Calculated properties

compound  space group  method  formation enthalpy [eV/atom]  experimental value
hafnium oxide (HfO$_{2}$)  Pmn2$_{1}$, No. 31  PBE0  -3.61  HfO2 (phase not stated): formation enthalpy = -271.5 kcal/mol, or -3.924 eV/atom (298 K)
titanium aluminum hydride (Ti$_{7}$AlH$_{2}$)  Fm$\bar{3}$m, No. 225  r2SCAN  -0.23  -
potassium silver oxide (K$_{5}$Ag$_{3}$O$_{4}$)  Fmm2, No. 42  r2SCAN  -0.96  -
Cd$_{2}$GeSe$_{4}$  Pnma, No. 62  HSEsol  -0.51  -
cesium beryllium sulfide (Cs$_{2}$BeS$_{2}$)  Ibam, No. 72  r2SCAN  -1.30  -
TiWC2  P63/mmc  r2SCAN  -0.60  -
cesium scandium sulfide (CsScS$_{2}$)  P6$_{3}$/mmc, No. 194  r2SCAN+rVV10  -2.01  -
Cs2ThI3Cl3  R3, no. 146  r2SCAN  -2.06  -